Computed values

Formula, Case, Functional, Remark, Result
gaseous Os(OH), name: hydroxoosmium, ωB97M-V//ωB97X-D3(BJ), -, Os 6s contribution to the hole orbital after ionisation without geometry relaxation 69 %; Os 5d contribution to the hole orbital after ionisation without geometry relaxation 29 %; hole-orbital RMS radius (vertical ionisation) 1.6 angstrom
gaseous OsOF, name: fluorooxoosmium, ωB97M-V//ωB97X-D3(BJ), spin-contaminated, Os 6s contribution to the hole orbital after ionisation without geometry relaxation 50 %; Os 5d contribution to the hole orbital after ionisation without geometry relaxation 41 %; O 2p contribution to the hole orbital after ionisation without geometry relaxation 7 %; hole-orbital RMS radius (vertical ionisation) 1.4 angstrom